* tetragonal platinum dibismuthide (PtBi2) (I4/mmm, #139): PBEsol E_f -0.13 eV atom⁻¹
* bcc columbium(001) surface, 6.6 Å slab: PBEsol N(E) within ~0.2 eV of EF 1.837 states/eV per atom
* monoclinic WHfO5 (Pm, #6), neutral missing oxygen atom (site 5 of 5), vs. pure elements, 28 atoms/cell: PBEsol energy of formation 3.86 eV
* ThCr2Si2-type LaCo2P2 (I4/mmm), Cl substituting for P, 10% Cl: PBEsol lattice parameter a 3.691 angstrom, lattice constant c 11.30 angstrom, average of the 4 shortest interatomic distances from the doping site 2.424 angstrom, change in cell volume per atom 0.213 %
* CaMgHf2P4 (P4/mmm): PBE lattice parameter a 5.386 angstrom, lattice constant c 5.347 angstrom
* orthorhombic IrGe(010) surface (Pnma, #62), 7.1 Å slab: r2SCAN+SOC work function 4.74 eV
* hexagonal Fe2SeTe(11-20) surface (P-6m2, #187), 3.9 Å slab: PBEsol surface formation energy 0.49 J m⁻²
* trigonal Mg2YbSb2 (P-3m1, #164): PBEsol (remark: doubtful) E_f -0.72 eV atom⁻¹
* trigonal MoWS2Se2 (P3m1, #156), bismuth-for-sulfur substitution (next to 3 W), (0001)-oriented, in-plane biaxial strain of +1.5%, 1 of 8 sites doped: WC (remark: doubtful: the moment doesn't fit the electron count, so bands are partly filled on this k-mesh) total spin magnetic moment of the cell 0.531 Bohr magnetons, largest atomic spin magnetic moment 0.141 Bohr magnetons
* Bi5SbTe3Se6, sheet: r2SCAN+D4 (remark: doubtful) IP 5.56 eV
* GaPd2Sb, (100)-oriented slab, ≈7-Å-thick layer, indices in the ordered crystal's lattice basis: PBEsol work function 4.63 eV
* L21 SnCo2Ti(110) surface, 4.3 Å slab: PBE surface formation energy 1.53 J m⁻²
* Zr3C2N (P-31m), (10-10) surface, 14.6 Å film: PBEsol work function 3.31 eV
* triclinic Mn4MgO6 (P-1, #2), neutral native oxygen interstitial, vs. pure elements, 33 atoms/cell: PBEsol energy of formation -1.66 eV
* TiPtSi (F-43m), neutral Ti-on-Pt antisite, 24-atom cell, from the pure elements: PBE energy of formation 4.69 eV
* SnGeSb4Te8 (C2/m), sheet, 2 layers: PBE IP 4.38 eV
* orthorhombic Sn2GeSi5 (Cmm2, #35), neutral silicon on the tin site, 32-site supercell: r2SCAN average displacement of first-nearest-neighbor atoms away from the defect site -0.174 angstrom, largest displacement magnitude among host-lattice atoms 0.176 angstrom
* monoclinic AlScGa4N6 (Cm, #8), phosphorus-for-nitrogen substitution (site 2 of 6), 1 out of 18: MACE-MPA-0 (machine-learned potential) substitution energy 3.64 eV
* monoclinic PbAu2BaO4(010) surface (C2/m, #12), 9.5 Å slab: PBE (remark: doubtful) work function 4.65 eV
* monoclinic WSeTe (Pm, #6), ultrathin sheet, 1L nanosheet: PBEsol (remark: doubtful: it includes the strain energy of another functional's geometry) E_f -0.30 eV atom⁻¹
* 2H β-gallium monoselenide, ultrathin sheet, 1L nanosheet: PBE+D3(BJ) E_f -0.50 eV atom⁻¹
* orthorhombic Al2Mg(100) surface (Cmcm, #63), 8.3 Å slab: LDA (remark: doubtful: it includes the strain energy of another functional's geometry) surface formation energy 1.05 J m⁻²
* monoclinic ZnCd2S3(100) surface (C2, #5), 12.0 Å slab: PBEsol IP 6.02 eV
* fluorite-type cobalt disilicide (Fm-3m, #225), copper-for-cobalt substitution, 1 out of 8: r2SCAN substitution energy 1.19 eV